crystal  system  method  remark  result
isolated Sc atom on free-standing monolayer h-BN with a 55-77 Stone-Wales defect  at the energy maximum along the penetration reaction coordinate  r2SCAN+rVV10  the highest hop lies on one face, not in the crossing  z coordinate relative to the sheet's mid-plane -1.85 Å; Bader charge on the Sc atom 1.10 e; μ_Sc (Hirshfeld) 0.96 μB; total spin magnetic moment 1 μB; shortest Sc–N distance d_min 2.06 Å; shortest Sc–B distance d_min 2.29 Å
single V atom on freestanding 1T-PtS₂ monolayer with one S vacancy in the top S layer  at the energy maximum along the penetration reaction coordinate  r2SCAN+rVV10  -  z coordinate relative to the sheet's mid-plane 0.34 Å; Bader charge on the V atom 1.39 e; μ_V (Hirshfeld) 1.24 μB; total spin magnetic moment 1 μB; shortest V–Pt distance d_min 2.27 Å; shortest V–S distance d_min 2.40 Å
one Mg atom on free-standing monolayer 1H-MoSe2 with O in place of one Se of the upper face  where it lands from above  r2SCAN+rVV10  this method missed its lab check  z coordinate relative to the sheet's mid-plane 3.00 Å
single Nb atom on Te-deficient freestanding monolayer 1H-MoTe₂, one Te atom removed from the top surface  landing site for approach from below  r2SCAN+rVV10  this method missed its lab check  z coordinate relative to the sheet's mid-plane -3.31 Å